Calculated properties

Cd3Zn2Te5 (I-4m2) by r2SCAN+rVV10 → electron effective mass 0.10 m0
K2Li2ThO4 (C2/m) by hybrid DFT (HSE06) → electron effective mass 0.57 m0
BaZrSi2O7 (C2) by MGGAC → electron effective mass 2.58 m0
Rb3K3TeS2Se3 (R3) by DFT (PBEsol) → electron effective mass 0.35 m0
Fr4Au4Se3S (Imm2) by DFT (PBEsol) → electron effective mass 0.33 m0
Ag2HfWO6 (R-3) by DFT (LDA) → electron effective mass 0.46 m0
GaAlIn3BAs6 (Cm) by hybrid DFT (HSE06) → electron effective mass 0.08 m0
VFe4AlSi2 (R-3m) by vdW-DF3-opt2 (remark: doubtful) → electron effective mass 1.94 m0
CsRbSn2O3 (C2) by TM → electron effective mass 1.01 m0
magnesium tantalate (C2/m) by DFT (PBEsol) (remark: doubtful) → electron effective mass 1.49 m0
Na2CdSnTe4 (I-4) by TASK (remark: doubtful) → electron effective mass 1.63 m0
K4ZnSb2 (R-3m) by hybrid DFT (HSE06) → electron effective mass 0.24 m0